We ran r2SCAN+rVV10 on a gain peak (mostly the symmetric C-H stretch of CH3 bonded to C) in the infrared difference spectrum (after less before, reacting groups only, field normal to the surface, 20 cm-1 line width) of the step O-H* + Hf(NEt2)4 → O-Hf(NEt2)3* + HNEt2 on Q³ α-cristobalite SiO2(101) surface (4.9 SiOH nm⁻²) (1.6 nm² cell) (remark: such values missed their lab check in r2SCAN+rVV10; the product may have lower forms) and found that its harmonic wavenumber is 3015 cm⁻¹. When the band of the Hf-O stretch of O bonded to Hf and three La (mixed with the La-O stretch of O bonded to Hf and three La; Hf-O stretch of O bonded to Hf and two La; one mode per cell) at the reacting site after the step HfCl4 → HfCl3* + Cl* on bare hexagonal La2O3(0001) (1.2 nm² cell) is calculated with DFT-PBEsol (remark: such values missed their lab check in r2SCAN+rVV10; other bonds also changed, which the equation doesn't show; the product may have lower forms), the harmonic wavenumber is 568 cm⁻¹. When Al on Ge's site next to P on Ge's site in diamond-cubic Ge (Fd-3m) (at the measured lattice, charge 0, C3v symmetry, local vibrational mode: the highest of 3, shared by the defect's Al and P) is calculated with DFT (r2SCAN), the harmonic wavenumber is 397 cm⁻¹ and the ω_harm (64-site cell, 1 k-point) is 401 cm⁻¹. We ran r2SCAN+rVV10 on a loss peak (mostly the scissor of NH2 bonded to two Mo) in the infrared difference spectrum (after less before, reacting groups only, field normal to the surface, 20 cm-1 line width) of the step NH2* → NH* + H* (earlier: NH2 is adsorbed alone) on bare Mo(110) (1.1 nm² cell) (remark: such values missed their lab check in r2SCAN+rVV10; the product may have lower forms) and found that its harmonic wavenumber is 1541 cm⁻¹. When the band of the O-H stretch of OH bonded to two Hf (one mode per cell) at the reacting site before the step O-MoF5* + H2O → O-MoF4(OH)* + HF (earlier: MoF6 binds at O-H and loses F as HF) on hydroxylated (-111) surface of monoclinic HfO2 with 2.3 terminal OH/nm² and 2.3 bridging OH/nm² (1.3 nm² cell) is calculated with r2SCAN+rVV10 (remark: such values missed their lab check in r2SCAN+rVV10; other bonds also changed, which the equation doesn't show), the harmonic wavenumber is 3830 cm⁻¹, the anharmonic wavenumber ν̃_anh (Morse approximation) is 3644 cm⁻¹ and the harmonic vibrational frequency upon H-to-D isotopic substitution is 2789 cm⁻¹. When N on As's site next to O on As's site in zinc-blende GaAs (F-43m) (charge +1, Cs symmetry, local vibrational mode: the highest of 6, mainly a stretch of Ga-N) is calculated with RPBE at r2SCAN's lattice, the ω_harm (64-site cell, 1 k-point) is 493 cm⁻¹. We ran rev-vdW-DF2 on the band of the antisymmetric C-H stretch of CH3 bonded to Ir (2 modes per cell) at the reacting site before the step Me* + H* → CH4 (earlier: CH4 dissociates at a bond to H) on bare iridium (111) substrate (1.0 nm² cell) (remark: such values missed their lab check in r2SCAN+rVV10) and found that its ω_harm (intensity-weighted mean) is 3030 cm⁻¹. When interstitial F in bixbyite In2O3 (Ia-3) (charge -1, C3 symmetry, local vibrational mode: the highest of 2, mostly of atoms other than the defect's F, 2-fold degenerate) is calculated with HSE06 at r2SCAN's lattice (remark: its lab check passed, but had no case like this; may lie within the host's longitudinal optical band), the ω_harm (80-site cell, 1 k-point) is 671 cm⁻¹. We ran rev-vdW-DF2 on the band of the C-O stretch of O bonded to C and Ru (2 modes per cell) at the reacting site after the step W(CO)5* → W(CO)4* + CO* (earlier: W(CO)6 dissociates at its bond to CO) on bare ruthenium (0001) substrate (1.0 nm² cell) (remark: such values missed their lab check in r2SCAN+rVV10; the product may have lower forms) and found that its ω_harm (intensity-weighted mean) is 1490 cm⁻¹. When the band of the antisymmetric N-H stretch of weakly hydrogen-bonded NH2 bonded to Hf and Si (one mode per cell) at the reacting site after the step N-Hf(NH2)(NEtMe)2* + NH3 → N-Hf(NH2)2(NEtMe)* + HNEtMe (earlier: Hf(NEtMe)4 binds at N-H and loses NEtMe as HNEtMe, then NH3 replaces the grafted group's NEtMe with NH2, releasing HNEtMe) on β-Si3N4(0001) surface terminated with 6.0 NH2 and 6.0 NH per nm² (1.5 nm² cell) is calculated with rev-vdW-DF2 (remark: such values missed their lab check in r2SCAN+rVV10; the product may have lower forms), the harmonic wavenumber is 3422 cm⁻¹. When the band of the antisymmetric Rh-C stretch of C bonded to O and three Rh (mixed with the skeletal bend at C bonded to O and three Rh; skeletal bend at Rh bonded to C and 9 Rh; 2 modes per cell) at the reacting site after the step CoCp(CO)2 → Co(C5H5)(CO)* + CO* on bare Rh(111) (1.0 nm² cell) is calculated with DFT-PBEsol (remark: such values missed their lab check in r2SCAN+rVV10; the product may have lower forms), the ω_harm (intensity-weighted mean) is 334 cm⁻¹. When interstitial H next to interstitial H in HfZrO4 (Pc) (polar orthorhombic phase, Hf and Zr in alternate (001) planes, charge -2, C1 symmetry, local vibrational mode: the 2nd highest of 6) is calculated with PBEsol at r2SCAN's lattice, the ω_harm (96-site cell, 1 k-point) is 1525 cm⁻¹. When the aluminum–carbon complex (Al(Si)–C(Si)) in 3C-SiC (F-43m) (3C polytype, charge -1, Cs symmetry, local vibrational mode: the 3rd highest of 4, in a phonon gap) is calculated with PBEsol at r2SCAN's lattice (remark: its lab check passed, but had no case like this), the harmonic wavenumber is 694 cm⁻¹. We ran r2SCAN+rVV10 on the band of the bend of OH bonded to Ga and In (the lower in wavenumber of 2 such; one mode per cell) at the reacting site before the step O-MoO2Cl* + H2O → O-MoO2(OH)* + HCl (earlier: MoO2Cl2 binds at O-H and loses Cl as HCl) on amorphous InGaZnO4 with 6.9 OH/nm² (1.2 nm² cell) (remark: such values missed their lab check in r2SCAN+rVV10; one small patch, and a learned potential made the glass) and found that its harmonic wavenumber is 682 cm⁻¹ and its harmonic vibrational frequency upon H-to-D isotopic substitution is 488 cm⁻¹. We ran HSE06 at r2SCAN's lattice on Al on Mg's site next to interstitial H in MgO (Fm-3m) (charge 0, Cs symmetry, local vibrational mode: the 2nd highest of 4) and found that its ω_harm (78-site cell, 1 k-point) is 1713 cm⁻¹. We ran DFT (r2SCAN) on the beryllium–vacancy complex (Be(Ga)–Va(O)) in β-Ga2O3 (C2/m) (charge -1, at a 6-fold site of Ga and a 3-fold site of O, C1 but nearly Cs symmetry, local vibrational mode: the highest of 2) (remark: its lab check passed, but had no case like this) and found that its harmonic wavenumber is 900 cm⁻¹.